First-principles data

When Pd4Cu (space group Fmmm, #69) is calculated with LDA, the density of states within about 0.4 eV of the Fermi energy is 1.454 states/eV per atom.
We ran r²SCAN on TiNbWAl (space group Cmm2, #35) and found that its density of states within about 0.4 eV of the Fermi energy is 0.534 states/eV per atom.
When TaNb2Ru6Pt3 (space group C2/m, #12) is calculated with r²SCAN+SOC, the density of states within about 0.4 eV of the Fermi energy is 0.690 states/eV per atom and the mixing enthalpy with respect to P4/mmm NbRu2Pt and P4/mmm TaRu2Pt is 0.008 meV per atom.
When CaMn2NP (space group Cmcm) is calculated with AM05, the density of states within about 0.4 eV of the Fermi energy is 0.702 states/eV per atom, the spin polarisation near the Fermi level is -16.34 % and the largest local spin magnetic moment μ_spin is 0.986 μ_B.
We ran GAM on CaPt3Al2 (space group P6/mmm, #191) and found that its density of states within about 0.4 eV of the Fermi energy is 0.305 states/eV per atom.
When Ta2TiSi3C6 (space group P3m1, #156) is calculated with HSE, the density of states within about 0.4 eV of the Fermi energy is 0.251 states/eV per atom.
We ran HSE on Ca2TaO3 (space group C2/m, #12) (with the lattice vectors of Ca2VO3) (remark: doubtful: a missing or small moment may come from starting with too little spin, or none) and found that its density of states within about 0.4 eV of the Fermi energy is 0.229 states/eV per atom.
We ran r²SCAN on LaYH4 (space group P4/mmm, #123) (superlattice with a 1 + 1 repeat) and found that its density of states within about 0.4 eV of the Fermi energy is 0.266 states/eV per atom, its intraband plasma frequency ωp (isotropic average) is 3.986 eV, its ab-plane unscreened plasma frequency is 3.962 eV, its ωp ∥ c is 4.033 eV, its orientation-averaged ρλ product is 17.46 10⁻¹⁶ Ω m² and its basal-plane ρλ is 17.25 10⁻¹⁶ Ω m².
We ran HSE on In4Pd4BiSb3 (space group P-43m, #215) and found that its density of states within about 0.4 eV of the Fermi energy is 0.353 states/eV per atom.
We ran WC on Fe3CoB2 (space group Fmm2, #42) and found that its density of states within about 0.4 eV of the Fermi energy is 0.835 states/eV per atom, its spin polarisation near the Fermi level is -15.81 % and its largest local spin magnetic moment μ_spin is 1.985 μ_B.
We ran AM05 on HfCu3Se4 (space group P-43m, #215) and found that its density of states within about 0.4 eV of the Fermi energy is 0.680 states/eV per atom.
We ran LDA on ordered In0.5Al0.5P (space group C2/m, #12) and found that its density of states within about 0.4 eV of the Fermi energy is 0.438 states/eV per atom.
When Sm2ZnAl (space group Cmmm, #65) is calculated with HSE, the density of states within about 0.4 eV of the Fermi energy is 0.936 states/eV per atom, the spin polarisation near the Fermi level is 44.77 % and the largest local spin magnetic moment μ_spin is 5.521 μ_B.
When Re3S3Se2Te (space group Cm, #8) is calculated with optB88-vdW, the density of states within about 0.4 eV of the Fermi energy is 0.411 states/eV per atom.
We ran TPSS on Zr2InAl (space group P4/mmm) and found that its density of states within about 0.4 eV of the Fermi energy is 0.673 states/eV per atom.
We ran r²SCAN+rVV10 on Sc6Ni2RuIr3 (space group C2/m) and found that its density of states within about 0.4 eV of the Fermi energy is 0.407 states/eV per atom and its mixing enthalpy with respect to P4/mmm Sc2RuIr and P4/mmm Sc2NiIr is -13.58 meV per atom.
When TiNbTa4C6 (space group C2/m) is calculated with GGA-PBEsol, the density of states within about 0.4 eV of the Fermi energy is 0.313 states/eV per atom, the VRH shear modulus G is 226.1 GPa, the E_Hill is 551.4 GPa, the highest Γ-point phonon frequency of the simulation cell is 702.3 1/cm, the mixing enthalpy with respect to Immm TiTa2C3 and Immm NbTa2C3 is -3.125 meV per atom and the Poisson's ratio νH in the Hill approximation is 0.219.
We ran vdW-DF-C09 on Hf2SnS4Te2 (space group Cm, #8) and found that its density of states within about 0.4 eV of the Fermi energy is 0.233 states/eV per atom.
When ordered Cs0.25Rb0.75HPo (space group Imm2, #44) is calculated with vdW-DF-cx, the density of states within about 0.4 eV of the Fermi energy is 0.435 states/eV per atom.
When La3Zn3Si2Ge (space group R32, #155) is calculated with LDA, the density of states within about 0.4 eV of the Fermi energy is 0.669 states/eV per atom and the mixing enthalpy with respect to P-6m2 LaZnSi and P-6m2 LaZnGe is -0.602 meV per atom.
When CaYPd6Au4 (space group Immm, #71) is calculated with r²SCAN, the density of states within about 0.4 eV of the Fermi energy is 0.463 states/eV per atom and the highest Γ-point phonon frequency of the simulation cell is 258.5 1/cm.
We ran LDA on ScZrP2 (space group C2/m, #12) and found that its density of states within about 0.4 eV of the Fermi energy is 0.379 states/eV per atom.
We ran GGA-PBEsol on Au3AgZn2 (space group P4/mmm, #123) and found that its density of states within about 0.4 eV of the Fermi energy is 0.254 states/eV per atom.
We ran HISS on Au3Sn6BiSb2 (space group C2/m, #12) and found that its density of states within about 0.4 eV of the Fermi energy is 0.375 states/eV per atom and its mixing enthalpy with respect to R-3m AuSn2Sb and R-3m AuSn2Bi is 0.438 meV per atom.